Calculated properties

formula & symmetry & theory & magnetization M [μB/atom] \\
\hline
Fe5In2Si & I4/mmm & r²SCAN & 0.0 \\
Sr2PdSn6 & Cmce & GGA-PBEsol & 0.0 \\